{"compound": "neodymium oxyhydride", "space_group": "P4/nmm, No. 129", "method": "DFT (r2SCAN)", "per cent change in a-axis length for a unit-cell volume change of 1 per cent": 0.32, "percent c-axis strain at 1% volumetric strain": 0.37}
{"compound": "gillespite II (BaFeSi4O10)", "method": "r2SCAN+U", "per cent change in a-axis length for a unit-cell volume change of 1 per cent": 0.37, "per cent change in b-axis length for a unit-cell volume change of 1 per cent": 0.16, "percent c-axis strain at 1% volumetric strain": 0.47}
{"compound": "Au2InGa2", "space_group": "P63/mmc, No. 194", "method": "DFT (r2SCAN)", "per cent change in a-axis length for a unit-cell volume change of 1 per cent": 0.39, "percent c-axis strain at 1% volumetric strain": 0.22}
{"compound": "EuZn2As2", "space_group": "P-3m1, No. 164", "method": "DFT (r2SCAN)", "per cent change in a-axis length for a unit-cell volume change of 1 per cent": 0.31, "percent c-axis strain at 1% volumetric strain": 0.38}
{"compound": "Ba2Ca(BO3)2", "space_group": "C2/m, No. 12", "method": "DFT (r2SCAN)", "per cent change in a-axis length for a unit-cell volume change of 1 per cent": 0.19, "per cent change in b-axis length for a unit-cell volume change of 1 per cent": 0.16, "percent c-axis strain at 1% volumetric strain": 0.59}
{"compound": "ZrTe3", "space_group": "P21/m", "method": "r2SCAN+rVV10", "per cent change in a-axis length for a unit-cell volume change of 1 per cent": 0.20, "per cent change in b-axis length for a unit-cell volume change of 1 per cent": 0.26, "percent c-axis strain at 1% volumetric strain": 0.51}
{"compound": "MgMnTeO6", "space_group": "P312, No. 149", "method": "r2SCAN+U", "per cent change in a-axis length for a unit-cell volume change of 1 per cent": 0.20, "percent c-axis strain at 1% volumetric strain": 0.60}
{"compound": "Na2MgSiO4", "space_group": "Pc, No. 7", "method": "DFT (r2SCAN)", "per cent change in a-axis length for a unit-cell volume change of 1 per cent": 0.43, "per cent change in b-axis length for a unit-cell volume change of 1 per cent": 0.40, "percent c-axis strain at 1% volumetric strain": 0.26}
{"compound": "HoCoGe", "space_group": "Pnma, No. 62", "method": "DFT (r2SCAN)", "per cent change in a-axis length for a unit-cell volume change of 1 per cent": 0.34, "per cent change in b-axis length for a unit-cell volume change of 1 per cent": 0.24, "percent c-axis strain at 1% volumetric strain": 0.42}
{"compound": "Th2Pd2In", "space_group": "P4/mbm, No. 127", "method": "DFT (r2SCAN)", "per cent change in a-axis length for a unit-cell volume change of 1 per cent": 0.38, "percent c-axis strain at 1% volumetric strain": 0.24}
{"compound": "AgCd2InS4", "space_group": "I-42m, No. 121", "method": "r2SCAN+rVV10", "per cent change in a-axis length for a unit-cell volume change of 1 per cent": 0.32, "percent c-axis strain at 1% volumetric strain": 0.35}
{"compound": "BaGdO3", "space_group": "R-3c, No. 167", "method": "DFT (r2SCAN)", "per cent change in a-axis length for a unit-cell volume change of 1 per cent": 0.29, "percent c-axis strain at 1% volumetric strain": 0.41}
{"compound": "dysprosium aluminate", "space_group": "Pnma, No. 62", "method": "DFT (r2SCAN)", "per cent change in a-axis length for a unit-cell volume change of 1 per cent": 0.41, "per cent change in b-axis length for a unit-cell volume change of 1 per cent": 0.32, "percent c-axis strain at 1% volumetric strain": 0.27}
{"compound": "orthorhombic Sb2Se3", "space_group": "Pnma", "method": "r2SCAN+rVV10", "per cent change in a-axis length for a unit-cell volume change of 1 per cent": 0.61, "per cent change in b-axis length for a unit-cell volume change of 1 per cent": 0.08, "percent c-axis strain at 1% volumetric strain": 0.30}
{"compound": "La4Sn2O", "space_group": "I4/mmm, No. 139", "method": "DFT (r2SCAN)", "per cent change in a-axis length for a unit-cell volume change of 1 per cent": 0.26, "percent c-axis strain at 1% volumetric strain": 0.48}
{"compound": "tritin tetroxide", "space_group": "P42/mbc, No. 135", "method": "DFT (r2SCAN)", "per cent change in a-axis length for a unit-cell volume change of 1 per cent": 0.39, "percent c-axis strain at 1% volumetric strain": 0.22}
{"compound": "LaRu2Si2", "space_group": "I4/mmm", "method": "DFT (r2SCAN)", "per cent change in a-axis length for a unit-cell volume change of 1 per cent": 0.20, "percent c-axis strain at 1% volumetric strain": 0.59}
{"compound": "TbPd2Ge2", "space_group": "I4/mmm, No. 139", "method": "DFT (r2SCAN)", "per cent change in a-axis length for a unit-cell volume change of 1 per cent": 0.41, "percent c-axis strain at 1% volumetric strain": 0.18}
{"compound": "Y2Se2S", "space_group": "Cmcm, No. 63", "method": "DFT (r2SCAN)", "per cent change in a-axis length for a unit-cell volume change of 1 per cent": 0.32, "per cent change in b-axis length for a unit-cell volume change of 1 per cent": 0.34, "percent c-axis strain at 1% volumetric strain": 0.34}
{"compound": "CeMnGe", "space_group": "P4/nmm, No. 129", "method": "DFT (r2SCAN)", "per cent change in a-axis length for a unit-cell volume change of 1 per cent": 0.29, "percent c-axis strain at 1% volumetric strain": 0.42}
{"compound": "ZnAlCrS4", "space_group": "Imma, No. 74", "method": "DFT (r2SCAN)", "per cent change in a-axis length for a unit-cell volume change of 1 per cent": 0.34, "per cent change in b-axis length for a unit-cell volume change of 1 per cent": 0.34, "percent c-axis strain at 1% volumetric strain": 0.32}
{"compound": "strontium chlorovanadate", "space_group": "P63/m, No. 176", "method": "DFT (r2SCAN)", "per cent change in a-axis length for a unit-cell volume change of 1 per cent": 0.49, "percent c-axis strain at 1% volumetric strain": 0.01}
{"compound": "FeNbF6", "space_group": "P-1", "method": "r2SCAN+U", "per cent change in a-axis length for a unit-cell volume change of 1 per cent": 0.63, "per cent change in b-axis length for a unit-cell volume change of 1 per cent": 0.57, "percent c-axis strain at 1% volumetric strain": 0.09}
{"compound": "CaCu4Al8", "space_group": "I4/mmm, No. 139", "method": "DFT (r2SCAN)", "per cent change in a-axis length for a unit-cell volume change of 1 per cent": 0.34, "percent c-axis strain at 1% volumetric strain": 0.32}